Simulation summary

DFT (PBEsol) predicts that θ-CuAl2 (211) twin boundary with Mg replacing Al (boundary loaded with 1.36 solute atoms per nm²) (remark: not checked against measurements; may include another fault beside the boundary) has a segregation energy at the most favourable site relative to the corresponding bulk CuAl2 site, negative if bound of -0.28 eV.